{"compound": "monoclinic LaZrTaN3", "space_group": "P21/m", "system": "P_N (4-fold site), on 1 of 12 sublattice sites", "method": "SevenNet-l3i5 (machine-learned potential)", "substitution energy E_sub [eV]": 1.46}
{"compound": "orthorhombic Sr2SnO4", "space_group": "Cmce", "system": "Ag_Sr, on 1 of 8 sublattice sites", "method": "r²SCAN+D3(BJ)", "substitution energy E_sub [eV]": 7.21}
{"compound": "tetragonal Fe2B", "space_group": "I4/mcm", "system": "Mo_Fe, on 1 of 16 sublattice sites", "method": "MACE-MPA-0 (machine-learned potential)", "substitution energy E_sub [eV]": 0.41}
{"compound": "rhombohedral La3Pd4", "space_group": "R-3", "system": "Ba_La, on 1 of 12 sublattice sites", "method": "PET-OMAD-S (machine-learned potential)", "substitution energy E_sub [eV]": 1.18}
{"compound": "tetragonal PdNiGa", "space_group": "P4/nmm", "system": "Zn_Pd, on 1 of 8 sublattice sites", "method": "HSE", "remark": "doubtful", "substitution energy E_sub [eV]": 0.73}
{"compound": "orthorhombic Mg2LaPt", "space_group": "Cmcm", "system": "In_Mg, on 1 of 12 sublattice sites", "method": "r²SCAN+SOC", "remark": "doubtful: it includes the strain energy of another functional's geometry", "substitution energy E_sub [eV]": -0.56}
{"compound": "rhombohedral ZrP", "space_group": "R3m", "system": "As_P (site 2 of 2), on 1 of 14 sublattice sites", "method": "OFR2", "remark": "doubtful: it includes the strain energy of another functional's geometry", "substitution energy E_sub [eV]": 0.68}
{"compound": "orthorhombic Mg2InSbN4", "space_group": "Pmn21", "system": "Ge_Sb, on 1 of 4 sublattice sites", "method": "PET-OMat-S (machine-learned potential)", "substitution energy E_sub [eV]": -0.27}
{"compound": "orthorhombic InAlAs2", "space_group": "Amm2", "system": "Sn_In (8-fold site), on 1 of 12 sublattice sites", "method": "HSE", "substitution energy E_sub [eV]": 0.24}
{"compound": "tetragonal LaYIn6", "space_group": "P4/mmm", "system": "K_La, on 1 of 4 sublattice sites", "method": "TM", "remark": "doubtful: it includes the strain energy of another functional's geometry", "substitution energy E_sub [eV]": 2.52}
{"compound": "tetragonal Nb7Au", "space_group": "P4/mmm", "system": "Ti_Nb (site 3 of 3), on 1 of 28 sublattice sites", "method": "PET-MAD-S 1.6 (machine-learned potential)", "substitution energy E_sub [eV]": -0.25}
{"compound": "Ga4P2AsSb", "space_group": "P2221", "system": "Sn substituting for As, 1 in 4", "method": "HSE", "remark": "doubtful: it includes the strain energy of another functional's geometry", "substitution energy E_sub [eV]": 2.16}
{"compound": "tetragonal MoGe2", "system": "Na_Ge, on 1 of 18 sublattice sites", "method": "r²SCAN", "substitution energy E_sub [eV]": 1.90}
{"compound": "rhombohedral Nb3Mo3CoAl", "space_group": "R3", "system": "Pd_Co, on 1 of 4 sublattice sites", "method": "GGA-PBEsol", "substitution energy E_sub [eV]": -0.34}
{"compound": "HfRuPdGa", "space_group": "I-4m2", "system": "Ti substituting for Hf, 1 in 8", "method": "PET-OMAD-S (machine-learned potential)", "substitution energy E_sub [eV]": 0.10}
{"compound": "CdSiP2", "space_group": "I-42d", "system": "Ge substituting for Cd, 1 in 10", "method": "GGA-PBEsol", "substitution energy E_sub [eV]": 1.59}
{"compound": "trigonal Bi2InSb3Te9", "space_group": "P3m1", "system": "Ge_Bi (site 1 of 2), on 1 of 6 sublattice sites", "method": "r²SCAN+D3(BJ)", "substitution energy E_sub [eV]": 0.84}
{"compound": "cubic Ba2WInO6", "space_group": "Fm-3m", "system": "Ca_Ba, on 1 of 8 sublattice sites", "method": "PET-MAD-S 1.6 (machine-learned potential)", "substitution energy E_sub [eV]": 0.98}
{"compound": "perovskite YTiO3", "space_group": "Pnma", "system": "Mg_Y, on 1 of 8 sublattice sites", "method": "r²SCAN+rVV10", "substitution energy E_sub [eV]": 2.02}
{"compound": "Ti3Cu4In", "space_group": "P4/mmm", "system": "Sn substituting for In, 1 in 4", "method": "r²SCAN", "substitution energy E_sub [eV]": -0.06}
{"compound": "monoclinic HfS3", "space_group": "P21/m", "system": "Ge_S (site 3 of 3), on 1 of 24 sublattice sites", "method": "HSE06+D3(BJ)", "substitution energy E_sub [eV]": 4.87}
{"compound": "SrCu2O2", "space_group": "I41/amd", "system": "Ag substituting for Cu, 1 in 12", "method": "SevenNet-0 (machine-learned potential)", "substitution energy E_sub [eV]": 0.56}
{"compound": "rock-salt PuTe", "system": "Y_Pu, on 1 of 16 sublattice sites", "method": "PET-OMat-S (machine-learned potential)", "substitution energy E_sub [eV]": -0.40}
{"compound": "AgCuCdSnSe4", "space_group": "I-4", "system": "Cl substituting for Se, 1 in 20", "method": "HSE", "remark": "doubtful: it includes the strain energy of another functional's geometry", "substitution energy E_sub [eV]": 0.46}